Simulation summary

With r2SCAN meta-GGA, we obtain for the (10-10) surface of wurtzite InN [P63mc] an E_surf of 1.45 J/m².
Calculations on hexagonal GdInZn (10-12) [P63/mmc] with r2SCAN meta-GGA yield an E_surf of 1.00 J/m².